[LDA] Mg4Hf4Cu3AgAu4 (P-43m): electronic density of states near the Fermi level (within about 0.4 eV) = 0.472 states/eV per atom
[r2SCAN+D3(BJ)] Zr3SnSe6Te2 (P1), at 1 GPa: longest Se bond length in the first coordination shell = 2.848 Å, volumetric change = -3.391 %
[r2SCAN] Cd1 Pb1 Se1 Te1 (P4/nmm), at a pressure of 2 GPa: a = 4.400 Å, unit-cell edge length c = 11.75 Å, crystallographic density Dx = 7.682 g/cm^3, average distance from each atom to its closest neighbor = 2.769 Å, smallest first-neighbour distance of selenium = 2.643 Å, longest Se bond length in the first coordination shell = 3.111 Å
[PBEsol] Ni9GeSb2 (P4/mmm), -3% uniaxial strain along [001], other dimensions held: electronic density of states near the Fermi level (within about 0.4 eV) = 0.659 states/eV per atom, strain energy = 10.17 meV per atom, uniaxial stress (tension positive) = -9.378 GPa